First-principles data

1. BeCd3S2Se2 (P3m1): PBE0@PBE computed largest spacing between adjacent energy levels near the Fermi level 2.491 eV, computed energy gap between occupied and unoccupied states 2.491 eV
2. TaTi3Si4 (No. 47), Si-site Ge (site 2 of 2), 1-in-16 replacement: PET-MAD-S 1.6 (machine-learned potential) substitution energy E_sub 0.2 eV
3. fluorite-type SrF2, (111) slab, 16.6-Å-thick slab: r2SCAN electron affinity (EA) 0.8 eV
4. alpha-quartz GeO2 (P3221), (0001) surface, 9.5 Å film: WC electron affinity (EA) 4.6 eV
5. MgSnCTe, thin film exposing the (11-20) face, about 8 Å thick, orientation given in the ordered crystal's axes, with sulfur in place of the outermost tellurium: PBE average nearest-neighbor distance ⟨d_NN⟩ 2.270 angstrom, distance between the outermost atomic planes 6.335 angstrom, minimum distance d_min from a substitution site to any atom in the rest of the slab 2.446 angstrom
6. SnSiO4 (No. 65), (010) slab, 12.9-Å-thick slab: PBEsol valence band maximum below the vacuum level 7.3 eV
7. SiGe (No. 51), (001) slab, 22.4 Å layer with hydrogen surface passivation: SCAN electron affinity (EA) 3.8 eV
8. orthorhombic NiGe (Pnma): PBEsol D(E) averaged from about 0.2 eV below to about 0.2 eV above E_F 0.275 states/eV per atom